Simulation summary

Compound; Space group; System; Functional; Calculated max. energy gap near EF [eV]; Calculated E_gap (HOMO-LUMO) [eV]
Ag₄Hg₂Sn₂S₅ClSe₂; P1, No. 1; pair arrangement: intermediate; LDA; 0.223; 0.223